Simulation summary

| crystal | case | functional | remark | result |
|---|---|---|---|---|
| interstitial H near the interface of SiO2 on relaxed Si0.75Ge0.25(001) | depth 8.6 Å in Si0.75Ge0.25 (interface 1), 2-fold Si coordination for q = +1, 1-fold for q = -1 | HSE06 | one site in one model; a metastable level; this method missed its lab check | (+1/0) charge transition level above the VBM of Si0.75Ge0.25 0.75 eV; EC − Et (+1/0, Si0.75Ge0.25) 0.25 eV; +1/0 CTL referenced to the VBM of amorphous SiO2 4.92 eV; separation between the amorphous SiO2 conduction-band edge and the +1/0 trap level, EC − Et 2.55 eV |
| Si vacancy with added H near the interface of pseudomorphic Si0.75Ge0.25 on Si(001) | 3.4 angstroms inside the silicon from interface 1 | HISS | one site in one model; the same calculation in HSE06 missed its lab check | (0/-1) charge transition level above the VBM of Si0.75Ge0.25 0.86 eV |